At the DFT-HSE06 level, a Si-for-Hf substitution in ordered Hf0.5Zr0.5O2 [Pc, no. 7] (polar orthorhombic phase, Hf and Zr in alternate (001) planes, charge +1, spin 1/2, about C1 symmetry, nucleus: Hf with 7 O at 2.04 to 2.22 Å, 2.04 Å from the atom with the most spin) shows a spin density integrated over the atom's Voronoi cell of -0.018 electrons, a s-orbital spin population in the atom's PAW sphere of -0.001 electrons, a p-projected spin magnetization within the atom's PAW sphere of -0.001 electrons and a d-projected spin magnetization within the atom's PAW sphere of -0.018 electrons. At the r²SCAN+rVV10 level, Pbcn-phase HfO2 with Sr substituting 3.12% of the cations, compensated by O vacancies at 1.56% of O sites (εxx = εyy = -3% referred to the polar phase's (001) plane, this phase's own lowest-energy orientation, one SQS realization, Hf31SrO63) (remark: not checked against measurements) shows a shortest edge length of the pseudo-cubic unit cell of 4.872 Å, an intermediate pseudocubic lattice parameter of 5.086 Å and a max(apc, bpc, cpc) of 5.762 Å. According to DFT-r2SCAN, an O atom (bonded to 2 In and 1 Ga; 3.37 Å from the defect) at interstitial H (charge +1; as a hydroxyl; nearest metals Zn at 2.5 Å, In at 2.7 Å, Zn at 2.8 Å, Ga at 3.0 Å and Zn at 3.0 Å) in amorphous indium gallium zinc oxide with an atomic ratio of In:Ga:Zn = 1:3:2 (remark: not checked against measurements; a learned potential made the glass; without the cell's charged background, about 0.2 eV higher per unit of positive charge; with the core hole its sign may differ) has a ΔEB(O 1s, initial state) with respect to the pristine-film O average of -0.18 eV and an initial-state oxygen 1s core-electron binding energy minus that of the same atom without the defect of 0.26 eV. According to r²SCAN+rVV10, the reaction Al-N + H2O → Al-OH + H-N of one molecule with one Al-N bond in a-Al3O3N (for cleavage of one typical Al–N bond of length 1.78 Å, Al center bound to 2 O and 2 N, departing N bound to 4 Al, angles at N of 94°, 110° and 116° to the bond) (remark: not checked against measurements; a learned potential made the glass; other bonds change too; the search is unsure in glasses with a metal) has an initial-state energy (molecule next to the bond) referenced to the free gas and the bare glass of 0.34 eV. At the DFT-PBEsol level, TiO2:Mg,Ta (α-PbO2 type, 4 Mg_Ti + 8 Ta_Ti per 12 f.u.) (relaxed to zero stress, lowest-energy configuration sampled) (remark: the same calculation in r2SCAN+rVV10 missed its lab check; these methods wrongly put other TiO2 phases below rutile; the α-PbO2-type cell's phonons weren't tested) shows an E_rel (rutile reference) of 31.4 meV per formula unit. According to transition-state theory on optB88-vdW//r²SCAN+rVV10, trimethylaluminium adsorbed on bare (0001) face of ruthenium (supercell area of 1.01 nm²) (remark: not checked against measurements) has an Arrhenius activation energy for molecular desorption (250 °C) of 1.63 eV, a log10 k_des (k_des in s⁻¹) for desorption of the intact molecule at 150 °C of -0.3, a log10 k_des (k_des in s⁻¹) for desorption of the intact molecule at 250 °C of 3.5, a log10 k_des (k_des in s⁻¹) for desorption of the intact molecule at 350 °C of 6.0 and a log10 k_des (k_des in s⁻¹) for desorption of the intact molecule at 450 °C of 7.8. According to HSE06 + Boltzmann transport with a constant mean free path, Pd7Ga3 [C2/m, no. 12] (r2SCAN-relaxed structure, b < c < a) (remark: not checked against measurements) has a Δρ⊥/ρ0 (orbital, averaged over three axes, Bλ = 100 T·nm) of 2.2 %, a Δρ⊥/ρ0 (orbital, averaged over three axes, Bλ = 1000 T·nm) of 52 %, a longitudinal orbital magnetoresistance Δρ/ρ at Bℓ = 100 T nm, averaged over three axes of 1.2 % and a longitudinal orbital magnetoresistance Δρ/ρ at Bℓ = 1000 T nm, averaged over three axes of 27 %. At the optB88-vdW//rev-vdW-DF2 level, the reaction Al(CH3)3* → Al(CH3)2* + CH3* on Al/Ni-terminated NiAl(110) precovered with 7.5 Cl per nm² (A = 0.94 nm²) (remark: the same calculation in rev-vdW-DF2 missed its lab check on clean surfaces' barriers; the layer rearranges into a higher form than its reference, and a lower one may exist) shows an Ea,rev (from separately adsorbed products) of 1.24 eV. At the r²SCAN+rVV10//rev-vdW-DF2 level, CH3 surface species on an Al3Ti(110) slab with aluminum termination (remark: the same calculation in rev-vdW-DF2 missed its lab check) shows an adsorption energy E_ads (negative = bound) of -1.76 eV and a formation energy ΔEf with respect to gaseous CH4 and H2 of 0.59 eV. At the PBE0-D3(BJ) level, the gas-phase reaction SbMe2(NiPr2) → SbMe2 + NiPr2 shows a Sb-N bond length to the leaving ligand in the reactant of 2.028 Å, a total Mayer-Wiberg bond order to the leaving ligand of 0.86, a relaxed force constant of the bond that breaks of 261 N/m, a Bader charge of the leaving ligand in the reactant of -0.54 e and a De to unrelaxed fragments of 234 kJ/mol. At the LAK ΔSCF on r²SCAN geometries level, an In atom (with a share of the trapped electrons; neighbours O at 2.16, 2.17, 2.31 and 2.36 Å; nearest metal In at 3.04 Å; 2.89 Å from the defect) at interstitial H (charge -1; as a hydroxyl; nearest metals In at 2.3 Å, Zn at 2.3 Å, In at 2.4 Å, In at 2.5 Å and In at 2.9 Å) in In-Zn-O in the amorphous phase (In:Zn at. ratio 2:1) (remark: not checked against measurements; a learned potential made the glass; it may ionize in a larger cell; metals trap two of the electrons, and in HSE06 such forms are almost never as stable as charge +1; includes a lasting rearrangement of the glass; without the cell's charged background, about 0.2 eV higher per unit of positive charge) shows a core-electron binding energy shift ΔCEBE of In 3d from the In mean in the defect-free film of -0.70 eV. At the PBE0-D3(BJ) on r²SCAN+rVV10 geometries level, the reaction Si-CH3 + H2S → Si-SH + CH4 of one molecule with one Si-CH3 bond in OSG (SiCOH) with two methyl groups per three Si atoms (modeled as Si27C18O45H54) (minimum over the sampled bonds of this type) (remark: barely checked against measurements; the glass is a bond-switching model; probably about 0.2 eV too low, to judge by coupled cluster on molecules) shows a ΔE‡ (relative to the separated gas molecule and glass) of 2.04 eV. At the r²SCAN + transition-state theory with a kT/h prefactor level, a Ge dangling bond (backed by three Si) near the interface of SiO2 on relaxed Si0.75Ge0.25(001) (0.5 Å into the Si0.75Ge0.25 from interface 2, total charge 0, reaction: Ge• + H2 → Ge-H + H) (remark: one path at one site in one model; the released atom ends up bonded, not free; the same calculation in HSE06 missed its lab check) shows a zero-point-corrected log10 of the reverse reaction rate in s⁻¹ at 125 °C of 3.0 and a zero-point-corrected log10 of the reverse reaction rate in s⁻¹ at 400 °C of 7.3. At the r²SCAN+rVV10 level, vacancy-compensated Gd-doped ZrO2 in the antipolar Pbca structure, 6.25% Gd on cation sites, 1.56% V_O on O sites (εxx = εyy = +2% referred to the polar phase's (111) plane, this phase's own lowest-energy orientation, one SQS realization, Zr30Gd2O63) (remark: not checked against measurements) shows an energy difference from the polar Pca2_1 film, E − E_film(Pca2_1) of -5.8 meV per formula unit. According to scalar-relativistic ωB97M-V, a free pair of neutral indium and osmium atoms (most stable electronic state found, E = 0 for the dissociated atoms) (remark: not checked against measurements; lacks spin-orbit coupling, which matters here) has an interaction energy at a separation of 1.8 Å of 8.373 eV, an interaction energy at a separation of 2 Å of 2.081 eV, an interaction energy at a separation of 2.2 Å of -0.515 eV and an interaction energy at a separation of 2.4 Å of -1.608 eV. At the HSE06 ΔSCF on r²SCAN+rVV10 geometries level, a surface O atom (bonded to Ga and In, and to In of the adsorbate; 0.5 Å below the adsorbate-free surface's top heavy atom) beside the adsorbed product of the step O-H* + In(acac)3 → O-In(acac)2* + Hacac on amorphous InGaZnO4 with 6.9 OH per nm² (coverage 0.86 per nm²) (remark: its lab check passed, but had no case like this; one small patch, and a learned potential made the glass; the surface is metastable, as it has a lower form; the product may have lower forms) shows an O 1s binding energy (referenced to the vacuum level of the adsorbate-free surface, calibrated to one measured line) of 534.74 eV and an O 1s binding energy shift relative to the substrate peak of 0.21 eV. According to PBEsol ΔSCF on r²SCAN+rVV10 geometries, a Br atom (in Br2Sn; bonded to Sn, and to 3 Cu of the surface; one of 2 alike) of reacted SnBr4 (split into Br2Sn (on Cu) and 2 × Br (on Cu)) on adsorbate-free Cu (111) facet (surface coverage 1.14 nm⁻²) (remark: not checked against measurements; other products may be lower) has a Br 3d5/2 CLS vs. Sn-bonded Br in gas-phase SnBr4 (WF of the adsorbate-free surface added) of -2.33 eV. At the transition-state theory on optB88-vdW//r²SCAN+rVV10 level, MoO2Br2 adsorbed on a full inhibitor layer of acetylacetone (enol) (bound by Hacac → C5H7O2* + ½ H2; 3.3 per nm²), less one molecule per cell, on bare (110) face of molybdenum (1.54 nm² supercell, gas pressure 10 Pa) (remark: not checked against measurements; with estimated vibrations) shows a log₁₀ of the equilibrium fractional surface coverage of the undissociated molecule at 400 °C, reactions excluded of 0.0. At the HSE06+rVV10 on r²SCAN+rVV10 geometries level, one Sn atom on free-standing graphene with a single C vacancy (remark: the same calculation in r2SCAN+rVV10 missed its lab check) shows an E_bind at the most favourable binding site, free-atom reference, positive when bound of 4.82 eV, a transition-state energy for penetration relative to the free atom of -0.69 eV, an energy at the global minimum site vs. adatom on the pristine sheet of -4.36 eV and a ΔETS for passing through the sheet (ref. adatom on pristine sheet) of -0.23 eV. According to ωB97M-V//ωB97X-D3(BJ), gaseous SiF3Br (name: bromotrifluorosilane) has a Si 3s weight in the excess-electron MO of the relaxed anion of 34 %, a Br 4p weight in the excess-electron MO of the relaxed anion of 26 %, a Si 3p weight in the excess-electron MO of the relaxed anion of 20 %, a F 2p weight in the excess-electron MO of the relaxed anion of 12 %, a weight of the relaxed anion's excess-electron orbital outside the span of the occupied free-atom shells of 7 % and a r.m.s. radius of the attached electron's orbital in the geometry-optimised anion of 2.0 Å. At the B2GP-PLYP-D3(BJ)//ωB97X-D3(BJ) level, electron-impact dissociative attachment of SiFClBrI gas forming SiFClBr and I⁻ (remark: not checked against measurements) shows an Eth (thermochemical, 0 K) of 0.21 eV. According to scalar-relativistic r²SCAN, a free pair of neutral sulfur and niobium atoms (sulfur projectile, niobium target at rest, energies in the laboratory system, classical scattering by the repulsive branch of the lowest state identified) (remark: not checked against measurements) has a nuclear stopping cross section per target atom at a projectile energy of 135 eV of 199 eV Å², a nuclear stopping cross section per target atom at a projectile energy of 404 eV of 365 eV Å², a nuclear stopping cross section per target atom at a projectile energy of 1345 eV of 600 eV Å² and a nuclear stopping cross section per target atom at a projectile energy of 4035 eV of 865 eV Å². At the ωB97X-D3(BJ) level, gaseous Ta(CH2Ph)Cl4⁺ (doublet, cation of: (benzyl)tetrachlorotantalum) shows a distance between the central Ta atom and a coordinating C atom of 2.563 Å, a minimum Ta–Cl distance between central atom and ligand of 2.231 Å, a longest Ta–Cl distance from the central atom to a ligand of 2.273 Å, a smallest C–Ta–Cl bond angle of 78 degrees, a largest C–Ta–Cl bond angle of 143 degrees and a smallest ∠(Cl–Ta–Cl) of 92 degrees. According to r²SCAN+rVV10//rev-vdW-DF2, the formation of MoO(NH2)Cl* and H* from MoO(NH3)Cl* on the Mo/N-terminated β-Mo2N(001) slab (remark: this method puts whole depositions too far uphill) has an energy change of the surface reaction, each species adsorbed on its own of -0.50 eV. At the ωB97X-D3(BJ) level, gaseous Ta(iPr)F4⁻ (doublet, anion of: tetrafluoro(isopropyl)tantalum) shows a widest F–Ta–F angle of 162 degrees. According to PBE0-D3(BJ)//ωB97X-D3(BJ), electron-impact dissociative attachment of BFI2 gas forming BFI and I⁻ (remark: not checked against measurements) has an Eth (thermochemical, 0 K) of 0.42 eV. At the HSE06 on r²SCAN geometries level, an In atom (neighbours O at 2.13, 2.16, 2.16, 2.19, 2.22 and 2.27 Å; nearest metal In at 3.08 Å; 3.82 Å from the defect) at an O vacancy (charge +1; the missing O was bonded to 2 In and 2 Zn; nearest metals Zn at 2.2 Å, In at 2.2 Å, In at 2.3 Å, Zn at 2.5 Å and Zn at 3.5 Å) in amorphous In-Ga-Zn oxide (In:Ga:Zn = 2:1:1) (remark: not checked against measurements; a learned potential made the glass; it may ionize in a larger cell; this method's Ga and In couplings were 30 to 70% too small in two measured radicals; the isotropic part lacks core polarization; this form is never the stable one in HSE06) shows a ¹¹⁵In hyperfine tensor average (Axx + Ayy + Azz)/3 of 101 MHz, a smallest-magnitude principal value of the ¹¹⁵In hyperfine tensor of 101 MHz, a middle eigenvalue of the In-115 hyperfine matrix (ordered by magnitude) of 101 MHz and a ¹¹⁵In A-tensor principal value (largest by absolute value) of 102 MHz. At the DFT-PBEsol level, TiO2 (anatase, 16 f.u. cell, 1 Ce in place of Ti) (stress-free, space group C2, the ideal anatase cell's axes a ≤ b) (remark: not checked against measurements; includes local shifts around the defects) shows an avg. Ti polar shift ∥ a of 0.005 Å, a mean Ti polar displacement along the b axis of 0.005 Å and an avg. Ti polar shift ∥ c of 0.000 Å. According to HSE06 on r²SCAN geometries, an O atom (bonded to 3 Ga; 2.67 Å from the defect) at an O vacancy holding one H (charge +1; as H on metal; the missing O was bonded to 3 Ga; nearest metals Ga at 1.8 Å, Ga at 1.8 Å, Ga at 2.6 Å, Ga at 3.1 Å and Ga at 3.4 Å) in amorphous Ga2O3 (remark: such values missed their lab check; a learned potential made the glass) has a C_Q(¹⁷O) of 5.85 MHz. According to PBE0-D3(BJ) on r²SCAN+rVV10 geometries, one He atom in amorphous ZrO2 (at one cell's lowest site, centred 2.2 Å from the nearest atom of the undisturbed glass, closest contact He to O 2.33 Å) (remark: not checked against measurements; a learned potential made the glass) has an incorporation energy E_inc (free-gas reference, negative means bound) of 0.35 eV. According to r²SCAN+rVV10 with spin–orbit coupling, potassium adatom on a single layer of GaS in vacuum, with no substrate (remark: a carrier spreads over the cell; such values missed their lab check) has a (+1/0) thermodynamic transition level above the valence band edge of 2.40 eV, a (+1/0) thermodynamic transition level below the conduction band edge of 0.40 eV, a CTL (+1/0) w.r.t. vacuum of -4.09 eV, a (0/-1) thermodynamic transition level above the valence band edge of 2.71 eV, a (0/-1) thermodynamic transition level below the conduction band edge of 0.09 eV and a CTL (0/-1) w.r.t. vacuum of -3.78 eV. According to RPBE on r²SCAN+rVV10 geometries, a shorted capacitor of tetragonal (P4mm) PbZr0.5Ti0.5O3 (001) between O-ended RuO2(101) electrodes (11 cation planes thick, ending in PbO, ordered alloy, rutile RuO2 strained to fit the film, single domain) (remark: not checked against measurements; the electrode is strained by up to 5.5%; an interface reacted) has a through-thickness electric field in the film (positive along P, negative against it) of -3.6 MV/cm.